crystal; space group; case; functional; remark; result
bixbyite In2O3; -; (N(O) + V(In)) complex, charge +1, spin 1/2, on the In site with 6 O at a mean 2.19 Å, about C1 symmetry, nucleus: In with 6 O at 2.15 to 2.33 Å, 3.49 Å from the atom with the most spin; hybrid DFT (HSE06); this charge is never the stable one; "quadrupole coupling eQVzz/h of ¹¹⁵In 191 MHz; field-gradient asymmetry η 0.51; net spin on the atom (in its Voronoi cell) 0.003 electrons; net s spin on the atom (in its PAW sphere) 0.001 electrons; net p spin on the atom (in its PAW sphere) 0.001 electrons; net d spin on the atom (in its PAW sphere) 0.001 electrons"
InGaZnO4; P2/m; W on Ga's site, Ga and Zn ordered in rows, charge +1, spin 1, about Cs symmetry, nucleus: In with 6 O at 2.15 to 2.26 Å, 3.7 Å from the atom with the most spin; PBEsol on HSE06 geometries; -; "quadrupole coupling eQVzz/h of ¹¹⁵In 202 MHz; net spin on the atom (in its Voronoi cell) 0.006 electrons"